Simulation summary

(02-21) MnV3Ta2 surface (R-3m), sites: 1 by RPA, on RPBE's structures → ΔE_H* (RPA) -1.17 eV
ScSbO4 (Cmmm) by hybrid DFT (HSE06) → magnetic moment 0.00 μB/atom
InTa2Se2S2 (Imm2), neutral S vacancy by DFT (r2SCAN) → change in net spin moment caused by a single vacancy 0.00 μB
MgPb2TeO6 (Fm-3m) by hybrid DFT (HSE06) → calculated smallest direct gap 4.22 eV, density ρ 8.67 g/cm3, signed distance to the hull of all other phases (positive above) 25 meV/atom
DyLiO2 (Pnma) by hybrid DFT (HSE06) (remark: 4f levels left out) → calculated smallest direct gap 6.30 eV, calculated energy gap including spin-orbit interaction 6.25 eV
Al8Sb7N (F-43m) by DFT (r2SCAN) → magnetic moment 0.00 μB/atom
(310) AgCoZr4 surface (P4/mcc), no spin by DFT (r2SCAN) → surface formation energy 1.60 J/m^2
Mg3Ga2Se6 (P1) by r²SCAN+rVV10 → calculated band gap 2.19 eV